First-principles data

When an In atom (bonded to 6 O at 2.07 to 2.37 Å) in amorphous InGaZnO4 (defect-free, quenched sample 4) is calculated with LAK on r²SCAN geometries (remark: such values missed their lab check, which had only other elements; a learned potential made the glass), the ¹¹⁵In NMR quadrupolar coupling parameter C_Q is -107 MHz.